Relaxed structures from a DFT study of an O vacancy holding one H in amorphous In-Ge oxide (In:Ge = 5:1)

They can include metastable forms and reference structures, such as a clean host or a free molecule. Learned potentials proposed many of the starting structures, and made any amorphous part.

A periodic cell (Ge10In50O95), relaxed in r2SCAN:
155
Lattice="12.6994 0 0 0 12.6994 0 0 0 12.6994" pbc="T T T"
In 6.148 3.652 0.125
O 5.133 10.889 0.076
In 9.236 3.272 0.211
In 8.912 9.271 0.384
In 0.067 10.44 0.433
O 4.335 4.719 0.628
O 12.247 12.548 0.575
O 9.51 7.123 0.84
O 0.36 8.387 0.754
O 7.064 0.072 0.93
In 3.295 1.753 0.98
O 6.912 5.425 1.238
O 12.487 5.88 1.16
O 3.316 8.987 1.186
O 1.781 3.289 1.288
In 3.34 11.046 1.318
Ge 6.33 11.245 1.328
In 5.155 6.619 1.49
O 7.638 2.762 1.578
In 12.357 3.871 1.555
O 7.38 9.901 1.704
O 10.122 4.277 1.814
O 10.659 9.54 1.817
Ge 11.352 0.346 2.005
In 11.315 7.434 2.008
O 9.812 12.211 2.015
O 11.38 2.054 2.192
O 1.349 10.492 2.227
O 2.869 0.158 2.262
In 8.24 0.873 2.449
In 3.164 4.477 2.413
In 8.62 5.822 2.378
In 1.765 8.371 2.514
O 4.511 2.415 2.569
O 3.004 6.623 2.662
O 5.24 11.388 2.698
O 5.339 8.078 2.959
In 6.459 3.403 3.368
O 12.128 12.262 3.393
O 4.967 4.896 3.535
In 10.114 10.642 3.492
O 7.94 7.57 3.605
O 12.657 7.983 3.592
In 4.762 0.616 3.711
O 10.253 6.499 3.699
In 6.755 9.356 3.733
In 1.536 11.947 3.664
In 10.119 3.194 3.757
O 6.77 1.305 3.857
O 12.229 3.99 3.879
O 8.272 4.323 3.985
O 8.098 10.939 4.006
O 9.564 1.151 4.18
O 2.353 4.07 4.343
In 4.035 7.556 4.436
O 2.462 8.91 4.599
O 3.516 11.925 4.725
O 0.849 1.617 4.902
Ge 0.844 3.395 4.889
Ge 9.074 7.304 4.932
O 10.302 8.711 5.052
Ge 12.009 8.053 5.194
In 11.818 0.348 5.446
In 4.193 4.222 5.438
In 8.255 12.449 5.419
O 5.408 9.638 5.518
O 10.431 11.511 5.454
O 3.944 1.871 5.592
O 6.263 3.469 5.651
O 0.93 11.835 5.689
O 5.884 12.476 5.683
O 10.13 3.27 5.881
O 4.362 6.329 5.963
Ge 4.713 11.204 6.042
O 9.327 5.976 6.161
O 7.945 8.118 6.19
O 12.464 9.385 6.241
In 2.368 0.652 6.303
In 8.172 4.088 6.34
O 12.175 6.721 6.278
In 11.314 4.84 6.418
In 1.767 9.82 6.351
O 0.596 3.962 6.541
In 5.819 1.724 6.63
O 7.968 1.023 7.026
In 10.243 9.991 6.962
O 8.308 10.955 7
O 3.147 11.335 7.052
O 11.642 1.104 7.447
In 6.844 9.448 7.42
O 3.969 4.202 7.516
O 7.068 5.224 7.827
In 5.133 6.044 7.841
O 5.468 11.008 7.825
O 1.666 1.636 7.974
In 8.437 6.915 7.965
O 2.788 8.808 8.029
O 10.097 8.226 8.15
In 9.667 1.527 8.265
O 8.754 3.344 8.345
In 2.106 4.112 8.312
O 10.956 5.214 8.429
O 6.34 7.715 8.549
O 5.727 1.35 8.593
O 1.266 6.197 8.576
In 11.869 7.077 8.558
In 7.143 12.305 8.613
O 11.166 10.838 8.726
Ge 0.071 1.672 8.782
In 3.628 10.668 8.99
O 0.302 8.689 9.091
Ge 2.283 7.513 9.157
O 3.813 6.541 9.424
O 7.653 10.203 9.356
O 0.556 3.349 9.492
O 1.478 11.069 9.551
O 8.999 0.079 9.667
O 11.134 2.091 9.739
Ge 12.593 10.278 9.656
In 7.797 4.27 9.894
O 8.314 6.421 10.031
O 3.436 12.549 10.041
O 0.38 0.559 10.234
O 3.31 3.352 10.229
In 11.407 4.227 10.232
In 9.596 10.523 10.203
In 4.69 1.511 10.349
O 4.672 9.551 10.344
O 6.296 12.52 10.628
In 6.392 7.209 10.674
O 6.025 5.013 10.843
O 11.776 6.34 10.752
O 2.011 7.964 10.88
Ge 1.904 12.4 10.908
In 6.476 10.421 11.102
In 3.907 5.253 11.211
O 11.935 10.732 11.219
O 9.631 4.562 11.33
O 10.04 8.803 11.35
O 7.575 2.735 11.46
In 1.58 3.186 11.541
In 9.806 6.752 11.461
In 8.006 0.521 11.638
In 11.595 1.11 11.654
O 1.874 5.226 11.662
O 7.143 8.603 11.948
In 3.603 8.825 11.906
O 8.5 11.106 11.93
O 2.086 1.171 12.015
O 12.204 3.137 12.134
In 0.618 6.772 12.109
O 4.744 7.091 12.123
O 2.028 11.135 12.199
O 4.864 2.045 12.332
O 9.759 1.296 12.546

A periodic cell (Ge10HIn50O94, charge +1), relaxed in r2SCAN:
155
Lattice="12.6994 0 0 0 12.6994 0 0 0 12.6994" pbc="T T T"
In 9.306 3.11 0.147
In 6.058 3.157 0.173
In 8.921 9.284 0.35
O 4.104 4.01 0.431
In 0.045 10.531 0.361
O 0.455 8.466 0.478
O 12.344 12.639 0.585
O 12.375 5.929 0.76
O 9.528 7.137 0.842
O 7.132 12.66 0.825
In 3.278 1.866 0.932
O 6.832 5.738 1.093
O 3.403 9.097 1.221
In 3.347 11.161 1.185
Ge 6.303 11.173 1.224
O 1.592 3.261 1.317
In 12.259 3.937 1.32
O 7.67 2.738 1.554
In 11.486 7.635 1.552
O 10.1 4.345 1.718
O 10.696 9.631 1.714
O 7.395 9.876 1.722
Ge 11.36 0.444 1.941
In 5.102 6.722 1.97
O 9.857 12.243 1.957
O 11.326 2.151 2.14
In 2.93 4.657 2.089
O 2.802 0.228 2.199
In 8.573 5.803 2.216
O 1.3 10.49 2.171
In 8.231 0.752 2.396
O 4.81 2.258 2.434
O 2.98 6.685 2.447
In 1.823 8.432 2.471
O 5.192 11.479 2.551
O 4.935 4.905 3.199
O 12.649 7.668 3.314
O 12.065 12.295 3.344
In 6.487 3.35 3.391
O 5.406 8.211 3.361
In 10.247 10.783 3.523
O 8.069 7.401 3.56
In 1.501 11.981 3.567
In 4.803 0.628 3.722
In 10.069 3.291 3.708
O 8.255 4.449 3.791
In 7.029 9.428 3.788
O 6.908 1.2 3.917
O 12.136 4.176 3.928
O 8.158 11.186 3.925
O 2.306 4.185 4.076
O 9.698 1.265 4.178
O 2.31 9.073 4.628
Ge 0.855 3.481 4.731
O 10.386 6.648 4.686
O 3.521 12.007 4.746
O 0.778 1.716 4.752
Ge 11.79 7.785 4.835
In 4.122 8.177 4.966
O 11.094 9.375 4.972
In 4.104 4.483 5.126
Ge 8.712 7.16 5.177
In 11.686 0.549 5.309
In 8.162 0.053 5.402
O 3.788 2.001 5.387
O 6.204 3.618 5.528
O 5.368 9.874 5.556
O 10.269 11.771 5.573
O 0.831 11.922 5.562
O 8.277 8.814 5.724
O 10.052 3.597 5.81
O 4.348 6.424 5.924
O 5.733 0.094 6.031
In 11.48 5.04 6.138
In 2.271 0.731 6.152
O 12.534 7 6.192
Ge 4.629 11.42 6.188
O 0.705 4.074 6.39
In 1.538 9.972 6.371
O 8.368 6.098 6.504
In 8.161 3.921 6.66
In 5.298 2.283 6.843
In 10.018 10.108 6.827
O 8.039 1.456 6.993
O 8.07 11.248 7.031
O 3.028 11.379 7.085
O 3.938 4.095 7.23
H 0.103 9.502 7.169
O 11.673 1.229 7.339
In 6.779 9.562 7.297
In 5.283 5.87 7.731
O 6.417 7.615 7.841
O 10.193 8.225 7.8
O 1.698 1.71 7.877
O 5.38 11.016 7.923
O 2.865 8.724 8.006
O 6.706 4.429 8.146
O 11.028 5.412 8.098
In 2.093 4.092 8.175
In 9.716 1.439 8.271
In 12.041 7.17 8.416
In 8.409 7.353 8.423
In 6.97 12.566 8.405
O 9.198 3.457 8.647
O 1.42 6.212 8.562
O 11.137 10.785 8.628
O 5.674 1.555 8.672
Ge 0.093 1.7 8.691
In 3.546 10.552 9.014
Ge 2.63 7.372 9.116
O 7.924 9.502 9.192
O 0.438 3.414 9.327
O 4.044 6.306 9.381
O 8.925 12.657 9.527
O 1.419 11.005 9.552
O 11.167 1.955 9.704
O 0.032 8.593 9.709
Ge 12.512 10.303 9.683
In 11.075 4.157 9.797
In 7.703 4.078 9.978
O 3.41 12.475 9.955
O 0.456 0.591 10.121
O 3.224 3.337 10.085
In 9.628 10.456 10.119
O 8.17 6.324 10.201
In 4.462 1.523 10.321
O 4.683 9.381 10.27
O 6.35 12.234 10.391
O 11.742 6.154 10.527
O 2.316 7.852 10.807
In 6.546 10.165 10.829
Ge 1.901 12.433 10.849
O 6.028 4.683 11.186
In 3.909 5.108 11.241
O 11.785 10.992 11.174
O 9.589 4.5 11.34
O 10.083 8.709 11.343
In 1.406 3.209 11.382
In 9.932 6.642 11.449
In 7.961 0.356 11.515
O 7.598 2.504 11.454
In 11.596 0.964 11.556
O 1.881 5.195 11.691
In 0.639 6.85 11.722
In 6.68 6.593 11.825
O 8.456 10.957 11.776
O 2.156 1.271 11.87
O 7.118 8.534 12.048
In 3.864 8.684 11.995
O 12.111 3.017 12.06
O 1.967 11.235 12.176
O 4.916 1.513 12.301
O 9.757 1.132 12.46
O 4.653 6.821 12.496
O 5.182 10.743 12.64

A periodic cell (Ge10HIn50O94, charge +1), relaxed in HSE06:
155
Lattice="12.6994 0 0 0 12.6994 0 0 0 12.6994" pbc="T T T"
In 6.044 3.129 0.138
In 9.272 3.127 0.142
In 0.129 10.539 0.313
In 8.911 9.275 0.353
O 4.12 4.007 0.454
O 0.419 8.464 0.478
O 12.297 12.615 0.558
O 12.386 5.928 0.807
O 9.54 7.104 0.836
O 7.156 12.655 0.806
In 3.266 1.866 0.944
O 6.839 5.8 1.115
O 3.366 9.113 1.185
In 3.373 11.166 1.17
Ge 6.312 11.187 1.225
In 12.268 3.927 1.307
O 1.604 3.264 1.371
O 7.634 2.743 1.522
In 11.474 7.646 1.564
O 10.097 4.318 1.716
O 7.385 9.884 1.72
O 10.588 9.577 1.78
Ge 11.37 0.442 1.944
In 5.1 6.716 1.975
O 9.853 12.276 1.992
O 2.762 0.208 2.143
O 11.358 2.147 2.133
In 2.94 4.649 2.118
In 8.578 5.796 2.222
O 1.289 10.476 2.165
In 8.23 0.775 2.362
O 2.982 6.683 2.415
O 4.794 2.226 2.477
In 1.822 8.431 2.472
O 5.193 11.521 2.531
O 4.927 4.9 3.21
O 12.636 7.684 3.322
O 12.078 12.292 3.332
In 6.472 3.34 3.389
O 5.41 8.214 3.351
In 10.235 10.775 3.531
In 1.505 11.981 3.54
O 8.061 7.372 3.582
In 10.075 3.29 3.723
In 4.843 0.616 3.771
O 8.244 4.415 3.751
In 7.055 9.398 3.774
O 6.965 1.211 3.903
O 8.16 11.158 3.943
O 12.128 4.169 3.985
O 2.312 4.195 4.112
O 9.767 1.276 4.221
O 2.327 9.043 4.622
O 10.371 6.654 4.702
O 3.505 11.997 4.719
O 0.772 1.724 4.774
Ge 0.862 3.481 4.754
Ge 11.774 7.781 4.839
In 4.143 8.18 4.959
O 11.078 9.362 4.988
In 4.115 4.512 5.14
Ge 8.708 7.161 5.197
In 11.681 0.544 5.302
In 8.192 0.042 5.394
O 3.776 1.978 5.43
O 6.197 3.604 5.534
O 0.841 11.923 5.532
O 5.357 9.861 5.562
O 10.279 11.753 5.567
O 8.262 8.807 5.724
O 10.005 3.652 5.81
O 5.721 0.073 5.932
O 4.386 6.441 5.925
In 2.255 0.72 6.148
In 11.483 5.027 6.143
O 12.509 6.989 6.192
Ge 4.625 11.413 6.158
In 1.548 9.98 6.334
O 0.707 4.073 6.407
O 8.346 6.115 6.523
In 8.14 3.956 6.681
In 10.014 10.101 6.829
In 5.271 2.298 6.852
O 8.043 1.404 7.006
O 8.077 11.236 7.031
H 0.117 9.512 7.125
O 3.035 11.36 7.059
O 3.927 4.119 7.228
O 11.657 1.228 7.344
In 6.773 9.579 7.293
In 5.271 5.902 7.756
O 10.17 8.218 7.812
O 1.678 1.681 7.874
O 6.41 7.642 7.859
O 5.383 11.048 7.895
O 2.864 8.724 8.043
O 11.069 5.391 8.109
In 2.084 4.108 8.163
O 6.685 4.454 8.162
In 9.712 1.458 8.278
In 12.033 7.163 8.402
In 6.999 12.566 8.405
In 8.385 7.388 8.455
O 5.652 1.524 8.647
O 9.174 3.464 8.641
O 1.429 6.202 8.563
O 11.129 10.754 8.634
Ge 0.085 1.695 8.686
In 3.549 10.566 8.996
Ge 2.606 7.376 9.139
O 7.919 9.518 9.198
O 0.456 3.401 9.322
O 4.034 6.322 9.401
O 1.421 11.021 9.542
O 8.942 12.673 9.528
O 0.086 8.589 9.614
O 11.17 1.988 9.702
Ge 12.529 10.287 9.656
In 11.088 4.165 9.801
O 3.394 12.495 9.931
In 7.702 4.095 9.98
O 0.424 0.584 10.123
O 3.249 3.346 10.078
In 9.642 10.426 10.131
O 8.17 6.33 10.216
In 4.455 1.523 10.302
O 4.668 9.429 10.289
O 6.382 12.23 10.382
O 11.749 6.159 10.554
O 2.295 7.828 10.836
In 6.548 10.175 10.836
Ge 1.891 12.449 10.827
O 6.042 4.695 11.209
O 11.819 10.907 11.164
In 1.433 3.209 11.339
O 9.599 4.493 11.33
In 3.922 5.109 11.257
O 10.057 8.688 11.347
O 7.59 2.502 11.432
In 7.992 0.35 11.497
In 9.934 6.633 11.455
In 11.607 1.032 11.574
O 1.898 5.174 11.704
In 6.686 6.604 11.848
In 0.643 6.808 11.77
O 8.477 10.953 11.77
O 2.14 1.285 11.854
O 7.119 8.543 12.037
In 3.858 8.671 11.982
O 12.156 3.042 12.051
O 1.992 11.263 12.156
O 4.879 1.519 12.284
O 9.76 1.169 12.45
O 4.661 6.827 12.495
O 5.195 10.752 12.65

A periodic cell (Ge10In50O95), relaxed in HSE06:
155
Lattice="12.6994 0 0 0 12.6994 0 0 0 12.6994" pbc="T T T"
In 6.133 3.635 0.13
O 5.152 10.888 0.075
In 9.219 3.272 0.22
In 8.888 9.255 0.386
In 0.161 10.464 0.404
O 4.344 4.73 0.62
O 12.219 12.538 0.579
O 9.497 7.106 0.835
O 0.349 8.404 0.763
O 7.095 0.059 0.932
In 3.254 1.756 0.945
O 3.287 8.998 1.148
O 12.45 5.889 1.151
O 1.763 3.311 1.274
O 6.904 5.414 1.269
In 3.37 11.043 1.314
Ge 6.335 11.25 1.328
In 5.164 6.609 1.457
O 7.615 2.769 1.571
In 12.342 3.883 1.564
O 7.367 9.902 1.716
O 10.102 4.269 1.823
O 10.565 9.491 1.867
Ge 11.348 0.349 2.019
In 11.296 7.443 2.017
O 9.81 12.23 2.061
O 2.863 0.158 2.228
O 11.344 2.058 2.167
O 1.372 10.498 2.232
In 3.178 4.442 2.414
In 8.618 5.827 2.39
In 8.191 0.889 2.473
O 4.424 2.451 2.531
In 1.766 8.371 2.508
O 2.989 6.6 2.629
O 5.219 11.425 2.664
O 5.337 8.043 2.943
In 6.458 3.442 3.374
O 12.165 12.33 3.409
In 10.06 10.636 3.487
O 4.948 4.881 3.57
O 7.93 7.565 3.644
O 12.66 7.971 3.591
In 1.552 11.973 3.64
In 4.716 0.662 3.675
O 10.239 6.515 3.701
In 6.743 9.33 3.731
O 6.665 1.37 3.804
In 10.099 3.186 3.76
O 12.236 3.94 3.872
O 8.265 4.336 3.982
O 8.075 10.925 4.033
O 9.433 1.183 4.173
O 2.355 4.057 4.354
In 4.025 7.446 4.378
O 2.503 8.853 4.577
O 3.544 11.96 4.718
O 0.876 1.606 4.942
Ge 0.849 3.38 4.895
Ge 9.079 7.305 4.953
O 10.317 8.694 5.083
Ge 12.019 8.041 5.193
O 10.458 11.502 5.438
In 11.904 0.272 5.509
In 4.191 4.2 5.466
O 5.454 9.67 5.51
In 8.293 12.41 5.457
O 3.961 1.873 5.615
O 6.274 3.472 5.683
O 0.99 11.804 5.667
O 5.93 12.487 5.678
O 10.113 3.298 5.87
O 4.387 6.319 5.96
Ge 4.756 11.224 6.022
O 9.323 5.978 6.172
O 7.96 8.116 6.222
O 12.513 9.363 6.227
In 2.402 0.644 6.309
O 12.167 6.707 6.271
In 1.821 9.779 6.308
In 8.168 4.109 6.352
In 11.315 4.832 6.428
O 0.588 3.959 6.537
In 5.853 1.706 6.614
In 10.263 9.965 6.967
O 8.358 10.919 7.009
O 3.183 11.31 7.016
O 7.984 0.982 7.052
In 6.859 9.458 7.424
O 11.625 1.088 7.459
O 3.932 4.239 7.525
O 7.066 5.246 7.835
In 5.132 6.062 7.843
O 5.491 11.022 7.815
O 1.639 1.577 7.97
In 8.435 6.919 7.974
O 2.777 8.82 8.034
O 10.115 8.2 8.148
In 9.659 1.531 8.29
O 8.727 3.336 8.35
In 2.084 4.155 8.317
O 10.992 5.198 8.436
O 5.712 1.347 8.578
O 1.268 6.21 8.579
In 11.874 7.066 8.559
O 6.349 7.728 8.564
In 7.138 12.317 8.633
O 11.168 10.793 8.748
Ge 0.065 1.657 8.787
In 3.628 10.692 8.968
O 0.314 8.666 9.101
Ge 2.27 7.533 9.163
O 3.804 6.561 9.415
O 7.65 10.226 9.357
O 0.566 3.333 9.482
O 1.479 11.068 9.557
O 8.995 0.083 9.673
O 11.144 2.097 9.736
Ge 12.609 10.254 9.663
In 7.804 4.273 9.907
O 8.337 6.412 10.036
O 3.419 12.576 10.016
O 0.35 0.537 10.236
O 3.309 3.382 10.232
In 11.413 4.224 10.238
In 9.586 10.506 10.21
In 4.685 1.525 10.331
O 4.649 9.609 10.346
O 6.307 12.535 10.635
In 6.426 7.201 10.672
O 6.033 5.03 10.831
O 11.781 6.334 10.764
O 2.016 7.971 10.887
Ge 1.898 12.423 10.888
In 6.471 10.433 11.094
In 3.917 5.266 11.198
O 11.967 10.659 11.231
O 9.642 4.55 11.336
O 9.993 8.788 11.35
O 7.565 2.751 11.47
In 1.585 3.229 11.534
In 9.821 6.738 11.472
In 8.02 0.514 11.64
In 11.615 1.147 11.678
O 1.887 5.259 11.664
O 7.121 8.617 11.938
In 3.626 8.807 11.886
O 8.498 11.098 11.927
O 2.058 1.206 11.98
O 12.219 3.158 12.126
In 0.613 6.78 12.124
O 4.764 7.092 12.107
O 2.046 11.193 12.2
O 4.836 2.051 12.31
O 9.762 1.317 12.513

A periodic cell (Ge10In50O95), relaxed in r2SCAN:
155
Lattice="12.6994 0 0 0 12.6994 0 0 0 12.6994" pbc="T T T"
In 6.045 3.137 0.162
In 9.288 3.117 0.228
In 8.926 9.238 0.184
In 0.047 10.404 0.304
O 4.112 3.95 0.442
O 0.57 8.327 0.545
O 12.307 12.544 0.467
O 11.985 5.958 0.578
O 9.47 7.198 0.939
O 7.187 12.629 0.853
In 3.263 1.76 1.015
O 6.807 5.813 1.155
O 3.442 8.986 1.194
O 10.845 9.749 1.155
In 3.367 11.062 1.232
Ge 6.345 11.15 1.276
O 1.598 3.253 1.405
In 12.277 3.97 1.393
O 7.625 2.719 1.55
In 11.427 7.768 1.744
O 7.428 9.795 1.663
O 10.094 4.34 1.797
Ge 11.442 0.369 1.907
In 5.032 6.793 1.936
O 9.902 12.219 1.95
O 11.297 2.086 2.036
O 2.742 0.108 2.197
In 3.06 4.505 2.202
O 1.326 10.366 2.185
In 8.535 5.815 2.321
In 8.276 0.706 2.428
O 2.966 6.568 2.431
In 1.817 8.311 2.491
O 4.678 2.239 2.606
O 5.224 11.462 2.582
O 4.99 4.946 3.222
O 5.332 8.274 3.331
O 12.161 12.237 3.301
In 6.459 3.308 3.41
O 0.048 7.405 3.364
In 10.201 10.696 3.394
O 10.548 8.692 3.633
In 10.085 3.206 3.739
O 7.928 7.306 3.691
In 1.56 11.779 3.663
O 8.256 4.345 3.803
In 7.071 9.347 3.761
O 8.104 11.18 3.83
In 4.844 0.58 3.89
O 6.964 1.232 3.907
O 12.232 4.008 3.87
O 9.771 1.178 4.229
O 2.423 4.066 4.195
O 2.261 8.974 4.682
O 3.527 11.822 4.704
O 0.838 1.56 4.798
Ge 0.936 3.325 4.75
Ge 11.743 7.84 4.813
O 10.306 6.581 5.023
In 4.118 8.218 5.004
In 4.208 4.682 5.176
In 11.708 0.386 5.308
Ge 8.614 7.085 5.31
O 10.306 11.548 5.4
In 8.131 12.668 5.39
O 6.131 3.59 5.527
O 3.822 1.73 5.627
O 5.453 9.738 5.631
O 11.998 9.358 5.741
O 0.807 11.747 5.681
O 10.058 3.564 5.822
O 8.351 8.802 5.781
O 5.836 12.55 5.807
O 4.611 6.545 6.019
In 11.534 4.992 6.07
O 12.57 6.853 6.107
Ge 4.665 11.294 6.159
In 2.267 0.529 6.276
O 0.69 3.914 6.394
O 7.872 5.996 6.417
In 1.311 9.675 6.451
In 8.132 3.905 6.624
In 10.154 10.025 6.816
O 8.053 1.413 6.975
In 5.187 2.502 7.032
O 8.177 11.253 7.041
O 3.053 11.248 7.052
O 3.866 4.183 7.198
O 11.674 1.157 7.343
In 6.92 9.533 7.32
In 5.622 6.046 7.787
O 2.96 8.644 7.859
O 5.447 10.998 7.921
O 1.688 1.586 7.958
O 10.146 8.273 8.018
In 2.056 4.046 8.132
O 11.104 5.327 8.05
In 9.729 1.483 8.225
O 6.572 4.241 8.171
In 12.027 7.138 8.281
O 6.682 7.733 8.307
O 0.334 8.982 8.383
In 7.024 12.533 8.399
O 1.457 6.144 8.484
O 11.161 11.011 8.527
O 5.642 1.431 8.641
O 9.179 3.483 8.629
Ge 0.085 1.627 8.725
Ge 2.663 7.31 8.995
In 3.56 10.533 8.956
In 8.559 7.857 9.34
O 7.911 9.898 9.297
O 0.489 3.355 9.366
O 4.117 6.336 9.355
Ge 12.581 10.349 9.396
O 1.478 11.044 9.517
O 8.944 0.053 9.56
O 11.177 1.974 9.698
In 11.136 4.172 9.736
In 7.71 4.079 9.977
O 3.43 12.428 10.016
O 3.313 3.261 10.112
In 9.731 10.712 10.11
O 0.39 0.501 10.194
O 4.616 9.43 10.304
In 4.604 1.37 10.4
O 11.847 6.344 10.409
O 6.349 12.355 10.441
O 8.228 6.154 10.471
O 2.135 7.911 10.62
In 6.451 10.287 10.891
Ge 1.906 12.391 10.889
O 9.823 8.458 11.034
O 11.852 10.449 10.991
O 6.037 4.653 11.219
In 3.963 5.066 11.194
In 1.533 3.178 11.387
O 9.823 4.386 11.384
O 7.616 2.53 11.466
In 8 0.395 11.559
In 11.649 1.169 11.635
O 1.949 5.181 11.716
In 10.184 6.441 11.744
In 0.675 6.764 11.807
O 8.55 11.012 11.786
O 2.139 1.209 11.929
In 6.686 6.585 11.895
In 3.69 8.621 11.914
O 7.116 8.556 11.867
O 12.262 3.106 12.101
O 1.969 11.138 12.171
O 4.927 1.442 12.405
O 4.619 6.816 12.43
O 9.778 1.169 12.467
O 5.213 10.769 12.682

A periodic cell (Ge10HIn50O94, net moment 1 μB), relaxed in r2SCAN:
155
Lattice="12.6994 0 0 0 12.6994 0 0 0 12.6994" pbc="T T T"
O 5.171 10.905 0.04
In 9.255 3.065 0.13
In 6.096 3.31 0.205
In 8.906 9.265 0.358
In 12.556 10.46 0.423
O 4.109 4.037 0.481
O 0.326 8.398 0.542
O 12.451 12.618 0.648
O 9.465 7.113 0.85
O 7.234 12.671 0.845
O 6.937 5.428 0.938
In 3.281 1.897 1.025
O 12.357 5.912 0.988
In 3.203 11.154 0.987
O 3.371 9.116 1.104
In 12.337 3.87 1.346
Ge 6.362 11.231 1.272
O 1.678 3.275 1.529
O 7.658 2.674 1.605
O 10.721 9.627 1.728
O 7.446 9.903 1.73
O 10.144 4.138 1.767
In 11.299 7.505 1.935
O 10.035 12.318 1.987
Ge 11.592 0.428 2.075
In 5.443 6.679 2.145
O 1.303 10.419 2.113
In 3.005 4.73 2.181
In 8.667 5.598 2.205
In 1.774 8.316 2.188
O 2.958 0.065 2.291
O 11.666 2.113 2.404
In 8.3 0.706 2.481
O 4.723 2.292 2.555
O 3.11 6.766 2.591
O 5.484 11.409 2.786
O 4.982 4.896 3.239
O 5.302 8.449 3.225
In 6.472 3.264 3.407
O 7.388 6.779 3.417
O 0.111 7.739 3.425
In 10.271 10.819 3.532
O 12.237 12.193 3.451
O 10.03 6.821 3.644
In 4.796 0.575 3.658
In 10.248 3.222 3.767
In 6.779 9.829 3.805
In 1.736 11.566 3.753
O 8.322 4.158 3.933
O 8.229 11.403 3.851
O 6.85 1.156 4.004
O 12.133 4.344 4.032
O 9.723 1.249 4.168
O 2.316 4.301 4.209
Ge 8.592 7.179 4.646
In 4.024 8.256 4.799
O 2.328 9.465 4.761
O 0.787 1.887 4.925
Ge 0.83 3.651 4.864
O 3.683 12.079 4.919
Ge 12.405 8.347 5.035
O 10.911 9.322 4.963
In 4.131 4.529 5.21
O 8.081 8.774 5.236
In 11.83 0.553 5.346
In 8.277 0.141 5.44
O 3.87 2.052 5.547
O 6.124 3.653 5.531
O 5.379 9.944 5.57
O 10.352 11.838 5.63
O 0.943 12.004 5.663
O 10.202 3.535 5.911
O 4.321 6.567 5.891
O 8.877 6.133 6.053
In 2.308 0.859 6.214
In 8.162 3.965 6.206
In 11.325 5.211 6.165
O 12.095 7.142 6.298
Ge 4.653 11.424 6.381
O 0.636 4.31 6.495
O 5.784 0.112 6.615
In 1.531 10.095 6.65
O 8.052 1.726 6.811
In 10.081 10.158 6.84
In 5.442 2.246 6.925
O 8.093 11.148 6.857
In 6.873 9.414 7.224
O 3.043 11.505 7.238
O 3.978 4.24 7.329
H 12.662 9.768 7.321
O 11.651 1.249 7.363
In 5.242 5.998 7.733
O 6.68 7.503 7.767
O 1.636 1.864 7.903
O 7.046 4.854 7.897
O 5.328 10.739 7.989
O 9.867 8.46 8.147
O 2.73 8.8 8.124
In 9.661 1.571 8.207
In 2.063 4.131 8.213
O 10.659 5.637 8.173
In 8.579 6.632 8.166
In 6.992 12.214 8.468
O 1.303 6.279 8.566
In 11.904 7.268 8.568
Ge 0.018 1.797 8.714
O 11.001 10.908 8.718
O 9.161 3.502 8.793
O 5.925 2.124 8.921
In 3.494 10.577 9.135
Ge 2.501 7.395 9.181
O 7.568 10.048 9.193
O 0.297 3.534 9.325
O 8.738 0.171 9.412
O 3.985 6.411 9.404
O 1.329 11.179 9.465
O 11.123 1.925 9.738
In 7.306 3.68 9.687
O 12.675 8.763 9.704
Ge 12.432 10.472 9.715
In 10.935 4.176 9.836
In 9.482 10.028 9.979
O 3.413 12.549 9.963
O 3.145 3.34 10.095
O 0.536 0.799 10.189
O 8.261 6.365 10.231
In 4.692 1.408 10.448
O 4.603 9.427 10.402
O 6.201 12.394 10.433
O 11.754 6.212 10.537
O 2.202 7.791 10.892
Ge 1.899 12.519 10.865
O 5.939 4.668 10.987
In 6.437 10.241 10.978
O 11.785 11.155 11.233
In 1.384 3.128 11.329
In 3.854 5.059 11.272
O 10.15 8.707 11.424
In 8.001 0.352 11.475
O 7.57 2.526 11.484
In 9.925 6.631 11.515
In 11.586 0.846 11.585
O 9.805 4.535 11.551
In 6.748 6.508 11.73
O 8.438 10.925 11.685
O 1.828 5.13 11.802
In 0.554 6.754 11.893
O 2.219 1.245 11.991
In 3.878 8.447 11.997
O 7.075 8.502 12.051
O 1.88 11.202 12.062
O 12.2 2.867 12.173
O 9.747 1.109 12.434
O 4.965 1.59 12.441
O 4.758 6.699 12.586
